r2SCAN predicts that O7Si2SrTi (Cmcm) has a V_zz(Sr) of -4.43 ×10²¹ V/m², a quadrupole asymmetry parameter for strontium of 0.00, an abs(C_Q) for Sr of 32.7 MHz, a maximum strontium nuclear quadrupole resonance (NQR) frequency of 5.45 MHz, a V_zz(Ti) of -1.38 ×10²¹ V/m² and a quadrupole asymmetry parameter for titanium of 0.35.
r2SCAN gives GdRhTe (gadolinium rhodium telluride) (F-43m) a 5s orbital population per Te atom (occupied states) of 1.6, a centroid of the occupied Te 5s PDOS (E_VBM = 0) of -12.42 eV, a 5p orbital population per Te atom (occupied states) of 4.2 and a centroid of the occupied Te 5p PDOS (E_VBM = 0) of -4.28 eV.
r2SCAN predicts that the 237Np Mössbauer spectrum of NaCuNpSe3 (Cmcm) has a Np isomer shift δ (vs. NpAl2) of 4 mm/s.
r2SCAN gives intermetallic Ti3CoAu (Cmcm) an average Bader charge of Ti of 1.13 e, an average Bader charge of Co of -1.51 e and an average Bader charge of Au of -1.88 e.